According to revPBE, the AlInScN3 (11-20) surface in P3m1 (6.2 Å film) has an ionization energy of 4.12 eV. According to PBE+D4, the (10-11) surface of BaCd2P2 in P-3m1 (10.3 Å film) has an ionization energy of 3.59 eV.